r2SCAN+rVV10 predicts that tetragonal Tl5AuCl8 [I-4, tetragonal] has a distance between the nearest gold and chlorine atoms of 2.31 Å and a distance between the nearest thallium and chlorine atoms of 2.93 Å. r2SCAN predicts that orthorhombic CaMn2Al10 [Cmcm, orthorhombic] has a mean atomic volume of 16 Å3/atom. r2SCAN predicts that FePd9Bi2 [P4/mmm] has a ρλ figure of merit along the worst transport axis of 30.2 ×10⁻¹⁶ Ω m² and a spin polarization P of the electric current of -15 %. r2SCAN predicts that HfRu4Ga3 [Pmmm] has a ⟨q_Bader⟩(Hf) of 1.62 e, a ⟨q_Bader⟩(Ru) of -0.74 e and a ⟨q_Bader⟩(Ga) of 0.45 e. r2SCAN+rVV10 predicts that CaP15 [P-1] has a ⟨q_Bader⟩(Ca) of 1.49 e and a ⟨q_Bader⟩(P) of -0.10 e. r2SCAN+U predicts that K3WCl2F6 [P-3m1] has a mean atoms-in-molecules (AIM) basin volume for K of 21.3 Å³, a mean atoms-in-molecules (AIM) basin volume for W of 9.5 Å³, a mean atoms-in-molecules (AIM) basin volume for Cl of 36.3 Å³ and a mean atoms-in-molecules (AIM) basin volume for F of 15.7 Å³. r2SCAN predicts that orthorhombic LaZn [Pnma, orthorhombic] has an ωp of 2.51 eV, a square root of the mean-square Fermi velocity of 3.37 ×10⁵ m/s, a ρλ of 28.9 ×10⁻¹⁶ Ω m², an ωp,min of 2.27 eV, a maximum plasma frequency of 2.87 eV and a ρ × λ (best axis) of 25.6 ×10⁻¹⁶ Ω m². r2SCAN shifted to the HSE06 gap gives trigonal Na2BeGeAs2 [P3m1, trigonal] an ordinary refractive index at 589 nm of 4.13 and a refractive index at 589 nm for light polarized along c of 3.32.